DFT results

At the ωB97M-V/SMD//B3LYP-D4 with 12 explicit outer waters level, aqueous [TiO(C2H2O4)(H2O)4]²⁺ (octahedral, singlet, ligand bound by 1 carboxyl O, protonated at carboxyl O ×2; ligand, in any protonation state: oxalate) (remark: a structure keeps a stray imaginary mode) shows a net IAO charge on the outer-sphere waters of 0.88 e.